## hcp Ru (22-43)[1-100] symmetric tilt grain boundary
r2SCAN meta-GGA results
radius of the largest interstitial hole, to the nearest nucleus: 2.12 Å